Calculated properties

a-Al2O3 (7.2 OH/nm²), surface O atom (bonded to 3 Al; accepting an H bond from O; 2.9 Å below the adsorbate-free surface's top heavy atom) beside intact adsorbed WOCl4, adsorbed at an areal density of 0.90/nm²
functional: r2SCAN+rVV10
remark: one small patch, and a learned potential made the glass; the surface is metastable, as it has a lower form; a bond of the surface opens
shortest O–Al bond: 1.78 Å
longest O-Al bond distance: 1.93 Å
H···A hydrogen-bond length (accepted from O): 1.65 Å